First-principles data

the gas-phase reaction Al(MeCp)I2 → AlHI2 + cyclo[C(CH2)CHCHCHCH]
functional: CCSD(T)//PBE0-D3(BJ)
remark: not checked against measurements
reaction enthalpy at 298 K: 196.2 kJ mol⁻¹

gas-phase reaction RhH2Cl⁻ → RhH2 + Cl⁻
functional: ωB97M-V//ωB97X-D3(BJ)
remark: not checked against measurements
reaction energy for dissociation at 0 K: 1.94 eV

a shorted capacitor of wurtzite Al0.67Sc0.33N (0001) between Mo(110) electrodes, 8 cation planes thick, ordered alloy with zigzag chains of the rarer cation, bcc Mo strained to fit the film, abrupt single-domain model, with 1 N added for each outermost cation at its top interface, polarized toward the top interface
functional: PBEsol on r²SCAN+rVV10 geometries
remark: not checked against measurements; includes any change in the interface's reconstruction
energy relative to the stoichiometric interface (N2 reference at 0 K, uncorrected): -1.76 eV per N added

the reaction AlH(CH3)2Cl* + Rh(PF3)2* → Al(CH3)2Cl* + RhH(PF3)2* on Al/Rh-terminated RhAl(110)
functional: harmonic transition-state theory on rev-vdW-DF2
remark: this method missed its lab check on barriers; a bond is so stretched that an adsorbate may be little more than its pieces; the barrier may be far too high, as the path may not begin at the reactant's lowest pose; only an estimate, as no saddle converged
common logarithm of the rate constant of the forward reaction in s⁻¹ per site, at 200 °C and unit coverages: -3.2
common logarithm of the rate constant of the forward reaction in s⁻¹ per site, at 300 °C and unit coverages: -0.7
common logarithm of the rate constant of the forward reaction in s⁻¹ per site, at 400 °C and unit coverages: 1.2

Si-for-Ti substitution in amorphous Ti42Si8N50, sample mean, one value per site
functional: DFT-r2SCAN
remark: not checked against measurements; a learned potential made the glass; some hops differ from the host atom's; sites were chosen for an easy hop of the host's atom
binding energy to a neighboring Ti vacancy (positive = attractive): 0.28 eV

a 5-atom Co cluster on monolayer 1T-HfS2, lowest form found, unreacted with the surface
functional: DFT-PBEsol
remark: the same calculation in r2SCAN+rVV10 missed its lab check; rests on an intact structure that is metastable against reacting with the surface; the flat form isn't level
cluster binding energy per atom vs. separated adatoms on the surface (positive = bound): -0.09 eV
detachment energy of one atom to an isolated adatom: -0.16 eV
energy per atom above the bulk-metal reference: 1.06 eV
energy released per atom on forming the adsorbed cluster from free gas-phase atoms (positive if exothermic): 4.76 eV
fragmentation energy into adsorbed clusters of 3 and 2 atoms: -0.03 eV

bare Ru(0001) surface, reaction [C2H3O2]* + AlMe3 → Me* + [C2H3O2]AlMe2* (AlMe3 = trimethylaluminium) at a full inhibitor layer of acetic acid (bound by AcOH → C2H3O2* + ½ H2; 7.6 per nm²), 1.57 nm² supercell
functional: rev-vdW-DF2//r²SCAN+rVV10
remark: not checked against measurements; a chelated product may be lower
reaction energy from the separated reactants to the adsorbed products: -0.70 eV

cubic Cu (Fm-3m), substitutional W impurity
functional: LAK + defect scattering theory
residual resistivity increase per at.% of defects, dilute limit: 17.6 μΩ cm per at.%

gaseous GaMe2(SMe), name: (methanethiolato)dimethylgallium
functional: PBE0-D3(BJ)//ωB97X-D3(BJ)
remark: not checked against measurements
vertical ionisation energy (VIE): 8.73 eV
IP_ad: 8.25 eV
EA (adiabatic): 0.15 eV
anion vertical detachment energy: 1.07 eV

TaNF4 adsorbed on N-terminated ε-TaN(10-11)
functional: r²SCAN+rVV10//rev-vdW-DF2
remark: the same calculation in rev-vdW-DF2 missed its lab check
E_f (vs. Ta(s), HF(g), NH3(g), H2(g)): -9.20 eV

TiN(111) capped by 1 ML O in the next-layer N positions, with one in three O bearing H, MoO2Cl2 adsorbed on a full inhibitor layer of trimethoxy(propyl)silane (bound by Si(nPr)(OMe)3 + H* → SiC5H13O2* + CH4O; 1.8 per nm²), 1.62 nm² supercell
functional: transition-state theory on optB88-vdW//r²SCAN+rVV10
remark: not checked against measurements; the adsorbed precursor is ionized, so this holds only at about one per cell; with estimated vibrations
Arrhenius desorption activation energy of the intact molecule at 400 °C: 0.79 eV
250 °C rate constant for desorption as the intact molecule, as log10(k/s⁻¹): 8.7
400 °C rate constant for desorption as the intact molecule, as log10(k/s⁻¹): 10.5
550 °C rate constant for desorption as the intact molecule, as log10(k/s⁻¹): 11.5

bare Mo(110) surface, reaction [C4H4N]* + MoCl5 → Cl* + [C4H4N]MoCl4* at a full inhibitor layer of pyrrole (bound by pyrrole → C4H4N* + ½ H2; 4.6 per nm²), 1.54 nm² supercell
functional: r²SCAN+rVV10
remark: not checked against measurements; an unconfirmed saddle
transition-state level, with the zero of energy at the separated reactants: -0.84 eV

the gas-phase reaction AlCl2(iPr-amd) → AlCl2 + iPr-amd, iPr-amd: N,N'-diisopropylacetamidinato
functional: CCSD(T)//PBE0-D3(BJ)
remark: not checked against measurements
enthalpy of bond dissociation at 298 K: 529.8 kJ mol⁻¹

cubic diamond (C), B in an interstitial position, N_defect = 1e20 cm^-3, charge state -1, free-carrier scattering omitted
functional: HSE06 (partly with r²SCAN force constants) + T-matrix and Boltzmann transport
remark: the same calculation in r2SCAN missed its lab check on dopants that give free carriers; from a small supercell, whose images affect the defect strongly
300 K lattice thermal conductivity with phonon MFPs boundary-limited to 20 nm: 63.8 W/mK
300 K lattice thermal conductivity with phonon MFPs boundary-limited to 100 nm: 175 W/mK
300 K lattice thermal conductivity with phonon MFPs boundary-limited to 1000 nm: 387 W/mK

antipolar Hf0.5Zr0.5O2 (orthorhombic, Pbca, No. 61) with cation-site occupancies of 6.25% Gd and 6.25% Sc and a compensating O-site vacancy fraction of 3.12%, cell and ions relaxed to zero stress, single Hf14Zr14Gd2Sc2O62 SQS cell
functional: r²SCAN+rVV10
effective coordination number around Sc: 6.3
average bond length of Sc: 2.139 Å
effective coordination number around O: 3.4
average bond length of O: 2.140 Å

wurtzite AlN (P63mc), Ag on the Al site, ground-state configuration in each charge state
functional: DFT-HSE06
remark: not checked against measurements
defect level E(-1/-2) − Ev, hydrostatic strain with ΔV/V₀ = -1.5%: 2.488 eV
defect level E(-1/-2) − Ev, hydrostatic strain with ΔV/V₀ = +1.5%: 2.424 eV
Fermi level above EV at which the stable charge state changes between -1 and -2, with -2% biaxial strain in the (001) plane: 2.592 eV
Fermi level above EV at which the stable charge state changes between -1 and -2, with +2% biaxial strain in the (001) plane: 2.270 eV
(-1/-2) charge transition level above the VBM at -1% strain under uniaxial stress along [100], most favorable defect orientation: 2.490 eV
(-1/-2) charge transition level above the VBM at +1% strain under uniaxial stress along [100], most favorable defect orientation: 2.425 eV